DFT results

amorphous phase of In-Ga-Zn-O with 5:1:3 cation stoichiometry, O atom (bonded to 1 In and 2 Ga; 3.36 Å from the defect) at interstitial H (charge -1; as a hydroxyl; nearest metals Zn at 2.4 Å, Zn at 2.5 Å, In at 2.7 Å, In at 3.0 Å and Zn at 3.1 Å) by r²SCAN (remark: such values missed their lab check; a learned potential made the glass; it may ionize in a larger cell; metals trap two of the electrons, and in HSE06 such forms are almost never as stable as charge +1) => NQCC C_Q for ¹⁷O 4.45 MHz, quadrupolar asymmetry 0.89
amorphous In-Ga-O with In:Ga = 2:1, O atom (bonded to 1 In and 2 Ga; to 2 In and 2 Ga without the defect; 2.68 Å from the defect) at an O vacancy holding one H (charge +1; as H on metal; the missing O was bonded to 2 In and 2 Ga; nearest metals Ga at 1.8 Å, In at 2.2 Å, Ga at 2.3 Å, In at 2.4 Å and Ga at 3.4 Å) by r²SCAN (remark: such values missed their lab check; a learned potential made the glass; the structure isn't a minimum in HSE06) => NQCC C_Q for ¹⁷O 4.81 MHz, quadrupolar asymmetry 0.84
amorphous Ga-Zn-O with Ga:Zn = 5:1, O atom (bonded to 2 Ga and 2 Zn; 2.85 Å from the defect) at an O vacancy with one H 2.9 Å away (charge -1; as H on metal; the missing O was bonded to 3 Ga; the metals nearest to the vacant site are Ga at 1.5 Å, Ga at 1.6 Å, Ga at 2.1 Å, Ga at 3.1 Å and Ga at 3.5 Å) by LAK on r²SCAN geometries (remark: such values missed their lab check; a learned potential made the glass; metals trap two of the electrons) => NQCC C_Q for ¹⁷O 2.82 MHz
amorphous In-Ga-Zn oxide (In:Ga:Zn = 3:2:1), O atom (bonded to 3 In and 1 Zn at 2.07 to 2.29 Å), defect-free, quenched sample 6 by r²SCAN (remark: such values missed their lab check; a learned potential made the glass) => NQCC C_Q for ¹⁷O 1.95 MHz, quadrupolar asymmetry 0.38
amorphous In-Zn oxide (In:Zn = 2:1), O atom (bonded to 3 In; 2.93 Å from the defect) at an O vacancy holding one H (charge +1; as H on metal; the missing O was bonded to 2 In and 2 Zn; nearest metals Zn at 1.8 Å, Zn at 2.0 Å, In at 2.1 Å, In at 3.0 Å and In at 3.7 Å) by LAK on r²SCAN geometries (remark: such values missed their lab check; a learned potential made the glass; includes a lasting rearrangement of the glass) => NQCC C_Q for ¹⁷O 3.84 MHz
amorphous In-Ga-O with In:Ga = 1:5, O atom (bonded to 3 Ga at 1.83 to 1.86 Å), defect-free, quenched sample 8 by HSE06 on r²SCAN geometries (remark: such values missed their lab check; a learned potential made the glass) => NQCC C_Q for ¹⁷O 5.30 MHz
amorphous phase of In-Ga-Zn-O with 1:3:6 cation stoichiometry, O atom (bonded to 2 Ga and 1 Zn; 3.26 Å from the defect) at an O vacancy (charge 0; the missing O was bonded to 1 In, 1 Ga and 2 Zn; nearest metals In at 1.6 Å, Ga at 1.9 Å, Zn at 2.1 Å, Zn at 2.1 Å and Zn at 3.5 Å) by LAK on r²SCAN geometries (remark: such values missed their lab check; a learned potential made the glass) => NQCC C_Q for ¹⁷O 3.76 MHz
amorphous phase of In-Ga-Zn-O with 2:1:3 cation stoichiometry, O atom (bonded to 1 In and 3 Zn; to 1 In and 2 Zn without the defect; 2.76 Å from the defect) at interstitial H (charge -1; as H on metal; nearest metals Zn at 1.6 Å, In at 1.9 Å, In at 3.1 Å, In at 3.3 Å and Zn at 3.5 Å) by LAK on r²SCAN geometries (remark: such values missed their lab check; a learned potential made the glass; usually not the lowest form at this charge) => NQCC C_Q for ¹⁷O -3.04 MHz
amorphous phase of In-Ga-Zn-O with 1:1:2 cation stoichiometry, O atom (bonded to 2 In and 2 Zn; 2.88 Å from the defect) at an O vacancy holding one H (charge +1; as H on metal; the missing O was bonded to 1 Ga and 3 Zn; nearest metals Zn at 1.8 Å, Zn at 1.8 Å, Zn at 2.2 Å, Ga at 2.7 Å and Zn at 3.3 Å) by HSE06 on r²SCAN geometries (remark: such values missed their lab check; a learned potential made the glass) => NQCC C_Q for ¹⁷O 1.70 MHz
amorphous In-Ga-O with In:Ga = 1:2, O atom (bonded to 1 In and 2 Ga; 2.72 Å from the defect) at an O vacancy holding two H (charge +2; as one H on metal and a hydroxyl; the missing O was bonded to 3 Ga; nearest metals Ga at 1.8 Å, Ga at 2.3 Å, Ga at 2.7 Å, Ga at 3.0 Å and Ga at 3.0 Å) by LAK on r²SCAN geometries (remark: such values missed their lab check; a learned potential made the glass) => NQCC C_Q for ¹⁷O 4.24 MHz
amorphous phase of In-Ga-Zn-O with 2:3:1 cation stoichiometry, O atom (of a hydroxyl; neighbours Ga at 1.93 Å (which has 4 O), Ga at 2.17 Å (5 O); H at 0.971 Å; 0.97 Å from the defect) at interstitial H (charge +1; as a hydroxyl; nearest metals Ga at 2.4 Å, Ga at 2.7 Å, Ga at 2.7 Å, Ga at 3.4 Å and In at 3.5 Å) by HSE06 on r²SCAN geometries (remark: such values missed their lab check; a learned potential made the glass) => NQCC C_Q for ¹⁷O -5.78 MHz, quadrupolar asymmetry 0.58
amorphous Ga-Zn-O with Ga:Zn = 1:2, O atom (bonded to 4 Zn; 3.84 Å from the defect) at an O vacancy with one H 3.8 Å away (charge -1; as H on metal; the missing O was bonded to 2 Ga and 1 Zn; the metals nearest to the vacant site are Zn at 1.7 Å, Ga at 1.8 Å, Zn at 2.1 Å, Zn at 2.4 Å and Zn at 2.8 Å) by HSE06 on r²SCAN geometries (remark: such values missed their lab check; a learned potential made the glass; metals trap two of the electrons, and in HSE06 such forms are almost never as stable as charge +1) => NQCC C_Q for ¹⁷O -2.03 MHz
amorphous phase of In-Ga-Zn-O with 2:1:2 cation stoichiometry, O atom (bonded to 2 In and 1 Ga; 3.93 Å from the defect) at interstitial H (charge +1; as a hydroxyl; nearest metals In at 2.6 Å, Zn at 2.7 Å, In at 2.7 Å, Ga at 2.7 Å and In at 3.0 Å) by HSE06 on r²SCAN geometries (remark: such values missed their lab check; a learned potential made the glass) => NQCC C_Q for ¹⁷O 5.82 MHz
amorphous In-Zn oxide (In:Zn = 5:1), O atom (bonded to 3 In and 1 Zn; 2.91 Å from the defect) at an O vacancy holding one H (charge -1; as H on metal; the missing O was bonded to 3 In; nearest metals In at 1.7 Å, In at 2.0 Å, In at 2.3 Å, In at 2.9 Å and Zn at 3.4 Å) by HSE06 on r²SCAN geometries (remark: such values missed their lab check; a learned potential made the glass; the structure isn't a minimum in HSE06; it may ionize in a larger cell; metals trap two of the electrons, and in HSE06 such forms are almost never as stable as charge +1) => NQCC C_Q for ¹⁷O 3.01 MHz
amorphous In-Ga-O with In:Ga = 3:1, O atom (bonded to 2 In and 1 Ga; 3.77 Å from the defect) at an O vacancy holding two H (charge 0; as two H on metals; the missing O was bonded to 3 In and 1 Ga; nearest metals Ga at 2.1 Å, In at 2.2 Å, In at 2.2 Å, In at 2.3 Å and In at 3.6 Å) by r²SCAN (remark: such values missed their lab check; a learned potential made the glass) => NQCC C_Q for ¹⁷O 6.30 MHz, quadrupolar asymmetry 0.52
amorphous phase of In-Ga-Zn-O with 1:4:1 cation stoichiometry, O atom (bonded to 2 In, 1 Ga and 1 Zn at 2.00 to 2.32 Å), defect-free, quenched sample 7 by HSE06 on r²SCAN geometries (remark: such values missed their lab check; a learned potential made the glass; the sign means little, as η is near 1) => NQCC C_Q for ¹⁷O -3.04 MHz
amorphous phase of In-Ga-Zn-O with 1:2:1 cation stoichiometry, O atom (bonded to 2 In and 1 Ga; 2.51 Å from the defect) at an O vacancy (charge +2; the missing O was bonded to 1 In, 1 Ga and 2 Zn; nearest metals Ga at 2.5 Å, In at 2.6 Å, Zn at 2.6 Å, Zn at 3.4 Å and Ga at 3.5 Å) by r²SCAN (remark: such values missed their lab check; a learned potential made the glass) => NQCC C_Q for ¹⁷O 5.87 MHz, quadrupolar asymmetry 0.16
amorphous In-Ga-O with In:Ga = 1:1, O atom (bonded to 1 In and 2 Ga; 2.12 Å from the defect) at an O vacancy holding one H (charge +1; as H on metal; the missing O was bonded to 3 Ga; nearest metals Ga at 1.7 Å, Ga at 2.0 Å, Ga at 2.3 Å, Ga at 3.3 Å and In at 3.5 Å) by LAK on r²SCAN geometries (remark: such values missed their lab check; a learned potential made the glass) => NQCC C_Q for ¹⁷O 5.52 MHz
amorphous phase of In-Ga-Zn-O with 1:3:2 cation stoichiometry, O atom (bonded to 2 In and 1 Zn; 1.90 Å from the defect) at interstitial H (charge +1; as a hydroxyl; nearest metals Zn at 2.5 Å, Zn at 2.5 Å, In at 2.6 Å, In at 2.7 Å and In at 2.8 Å) by LAK on r²SCAN geometries (remark: such values missed their lab check; a learned potential made the glass) => NQCC C_Q for ¹⁷O 3.56 MHz
amorphous Ga-Zn-O with Ga:Zn = 2:1, O atom (bonded to 2 Ga and 1 Zn; 3.29 Å from the defect) at an O vacancy (charge 0; the missing O was bonded to 2 Ga and 1 Zn; nearest metals Zn at 1.5 Å, Ga at 1.6 Å, Ga at 1.8 Å, Ga at 3.1 Å and Ga at 3.3 Å) by LAK on r²SCAN geometries (remark: such values missed their lab check; a learned potential made the glass) => NQCC C_Q for ¹⁷O -4.04 MHz
amorphous In-Zn oxide (In:Zn = 1:5), O atom (bonded to 4 Zn at 1.92 to 2.04 Å) (the lower in coupling of 2 such), defect-free, quenched sample 3 by r²SCAN (remark: such values missed their lab check; a learned potential made the glass) => NQCC C_Q for ¹⁷O -2.16 MHz, quadrupolar asymmetry 0.27
amorphous In-Ga-Zn oxide (In:Ga:Zn = 4:1:1), O atom (bonded to 1 In and 2 Ga at 1.87 to 2.22 Å), defect-free, quenched sample 6 by r²SCAN (remark: such values missed their lab check; a learned potential made the glass) => NQCC C_Q for ¹⁷O 5.10 MHz, quadrupolar asymmetry 0.22
amorphous In-Zn-O with In:Zn = 1:1, O atom (bonded to 4 In; 3.93 Å from the defect) at an O vacancy with one H 4.6 Å away (charge -1; as H on metal; the missing O was bonded to 3 In and 1 Zn; the metals nearest to the vacant site are In at 1.7 Å, In at 2.3 Å, In at 2.5 Å, In at 2.5 Å and Zn at 3.5 Å) by HSE06 on r²SCAN geometries (remark: such values missed their lab check; a learned potential made the glass; it may ionize in a larger cell; metals trap two of the electrons, and in HSE06 such forms are almost never as stable as charge +1) => NQCC C_Q for ¹⁷O -1.50 MHz
amorphous Ga-Zn-O with Ga:Zn = 1:1, O atom (bonded to 1 Ga and 3 Zn at 1.84 to 2.10 Å), defect-free, quenched sample 8 by HSE06 on r²SCAN geometries (remark: such values missed their lab check; a learned potential made the glass) => NQCC C_Q for ¹⁷O -3.24 MHz